Computed values

## C9H9N3O4 [P-1]
r2SCAN+rVV10 results
electron effective mass in a direction tilted 12 degrees from the a axis: 4.0 mₑ
effective electron mass at 17° to the [1−10] direction: 7.2 mₑ
electron effective mass along a direction 3° from the reciprocal axis c*: 41 mₑ

## Bi2MgTiO6 (bismuth magnesium titanate) [P1]
r²SCAN results
effective electron mass along a direction 13° from [010]: 0.38 mₑ
electron effective mass in a direction tilted 20 degrees from the a axis: 0.39 mₑ
effective electron mass at 20° to the [11−1] direction: 0.41 mₑ

## C18H24CdN10O6 [P-1]
r2SCAN+rVV10 results
effective electron mass at 9° to the [11−1] direction: 25 mₑ

## AcUZrS6 [P-31c]
r2SCAN+rVV10 results
m_n* parallel to the (001) plane: 4.8 mₑ

## Fe2(OH)3Cl (iron(II) hydroxychloride) [C2/m]
r2SCAN+U results
effective electron mass at 14° to the [10−1] direction: 0.43 mₑ
m_e* along b: 0.46 mₑ
effective electron mass at 17° to the [101] direction: 0.51 mₑ

## Rb4SiTe4 [P42/nmc]
r2SCAN+rVV10 results
m_n* parallel to the (001) plane: 0.73 mₑ
c-axis electron effective mass: 2.4 mₑ

## Ca3N6UY2 [C2/m]
r²SCAN results
effective electron mass along c*: 3.3 mₑ
m_e* along b: 3.7 mₑ
electron effective mass along the a axis: 7.1 mₑ

## Sr(ClO4)2·9H2O [Cmcm]
r2SCAN+rVV10 results
c-axis electron effective mass: 0.52 mₑ
m_e* along b: 0.54 mₑ
electron effective mass along the a axis: 0.58 mₑ

## KPdCl3 [C2/m]
r2SCAN+rVV10 results
effective electron mass at 21° to the [101] direction: 1.1 mₑ
m_e* along b: 1.7 mₑ

## VHBrCl6 [P1]
r2SCAN+rVV10 results
electron effective mass m_e* at 6° from c: 5.6 mₑ
electron effective mass in a direction tilted 11 degrees from the a axis: 24 mₑ

## CoCrO3 [R-3]
r2SCAN+U results
m_n* parallel to the (001) plane: 5.3 mₑ
c-axis electron effective mass: 3.4 mₑ

## C4H7ONICl [P-1]
r2SCAN+rVV10 results
effective electron mass at 16° to the [1−1−1] direction: 3.8 mₑ
electron eff. mass (21° off the (100) normal): 14 mₑ